Computed values

| Crystal | System | Functional | Remark | ¹⁷O quadrupole coupling constant (C_Q) [MHz] |
|---|---|---|---|---|
| InGaZnO4 in the amorphous phase | O atom (bonded to 2 Ga and 2 Zn; 2.63 Å from the defect) at an O vacancy (charge +2; the missing O was bonded to 1 In, 1 Ga and 2 Zn; nearest metals Zn at 1.9 Å, Ga at 2.4 Å, Zn at 2.5 Å, In at 2.6 Å and Ga at 3.4 Å) | LAK on r2SCAN geometries | such values missed their lab check; a learned potential made the glass; includes a lasting rearrangement of the glass | 3.86 |